{"formula": "orthorhombic gadolinium lutetium sulfide GdLuS3", "sg": "Cmcm", "xc": "r²SCAN", "Gd magnetic moment [μ_B]": 6.97}